crystal	case	theory	remark	Zn 2p chemical shift in binding energy, referenced to the average of all Zn sites in the defect-free film [eV]
low-density amorphous InGaZnO₄ (5.53 g/cm³)	Zn atom (with a share of the trapped electrons; neighbours O at 1.88 and 2.10 Å; nearest metal Ga at 2.50 Å; 1.52 Å from the defect) at an O vacancy (charge 0; the missing O was bonded to 2 In, 1 Ga and 1 Zn; nearest metals Zn at 1.5 Å, Ga at 1.6 Å, In at 2.3 Å, In at 2.6 Å and Zn at 3.8 Å)	LAK ΔSCF on r2SCAN geometries	not checked against measurements; a learned potential made the glass	0.51